r2SCAN+rVV10 gives a single Rh atom on free-standing graphene with a V_C monovacancy, 2% biaxial tensile strain (at the saddle point for penetration through the sheet) (remark: the spin state depends on the k-mesh) a Hirshfeld moment on Rh of 0.04 Bohr magnetons and a M_tot of 0 Bohr magnetons.